First-principles data

monoclinic Hg2SO4 [P2/c, monoclinic] | mBJ | reciprocal of the direction-averaged inverse hole effective mass 0.668 m_e
monoclinic GaInAl2Cu4O8 [C2/m, monoclinic] | r²SCAN+D3(BJ) | reciprocal of the direction-averaged inverse hole effective mass 1.098 m_e